Computed values

We ran r2SCAN+rVV10 on the reaction Si-O + H2O → Si-OH + H-O of one molecule with one Si-O bond in SiO2 (amorphous, densified) (at one 1.63 Å bond picked as typical, with the attacked Si bonded to 4 O, and the leaving O to 2 Si at an angle of 131° to the bond) (remark: barely checked against measurements; the glass is a bond-switching model; probably about 0.2 eV too low, to judge by coupled cluster on molecules; the attacked bond doesn't fully break) and found that its ETS (vs. free gas + empty glass) is 1.59 eV.